{"formula": "tetragonal Pd4Pt4Sb", "sg": "I4/mmm, no. 139", "xc": "r²SCAN", "absolute value of eQV_zz/h at the antimony nucleus [MHz]": 33.3, "highest NQR transition frequency for Sb [MHz]": 9.99}
{"formula": "monoclinic CuSnF6", "sg": "C2/c, no. 15", "xc": "r2SCAN+U", "largest spin magnetic moment in an atom-centered sphere [μB]": 0.84}
{"formula": "rhombohedral SrMn3Br8", "sg": "R-3m, no. 166", "xc": "r2SCAN+U+rVV10", "n(Mn 3d) per atom summed over filled states": 5.2, "barycentre of the filled part of the Mn 3d band referenced to the valence band edge E_v [eV]": -3.17, "n(Br 4p) per atom summed over filled states": 5.6, "barycentre of the filled part of the Br 4p band referenced to the valence band edge E_v [eV]": -1.85}
{"formula": "elpasolite Cs2NaLuCl6", "xc": "r2SCAN+rVV10", "calculated electronic band gap [eV]": 5.9}
{"formula": "monoclinic Bi4PdO7", "sg": "C2/m, no. 12", "xc": "r²SCAN", "mean Bader effective charge Q_B of Bi [e]": 1.93, "mean Bader effective charge Q_B of Pd [e]": 0.81, "mean Bader effective charge Q_B of O [e]": -1.22}
{"formula": "monoclinic AgZnGa", "sg": "C2/m, no. 12", "xc": "r²SCAN", "main component V_zz of the EFG tensor at Ga [×10²¹ V/m²]": -4.01, "EFG asymmetry parameter η at the Ga site": 0.00, "absolute value of eQV_zz/h at the gallium nucleus [MHz]": 16.6, "highest NQR transition frequency for Ga [MHz]": 8.28}
{"formula": "orthorhombic sodium lutetium germanate", "sg": "Pnma, no. 62", "xc": "HSE06", "calculated electronic band gap [eV]": 5.5}
{"formula": "cubic Lu3HgN", "sg": "Pm-3m, no. 221", "xc": "r²SCAN", "volume [Å^3/atom]": 20}